Calculated properties

La3CoInS7 (P6_3, No. 173) | r²SCAN | effective mass of electrons along the crystallographic c axis 5.3 mₑ
AuGeSb (C2, No. 5) | r²SCAN+rVV10 | C46 -12.0 GPa
RhPt5 (P4/mmm, No. 123) | r²SCAN | Rh spin moment magnitude (with SOC) 0.79 μ_B
Ba5Mg4Ga (P4/mmm, No. 123) | r²SCAN | shear modulus μ 12.4 GPa | E-modulus 30.3 GPa | transverse contraction ratio 0.22 | calculated density 3.54 g/cm3 | incompressibility K 18.2 GPa | universal elastic anisotropy index 1.4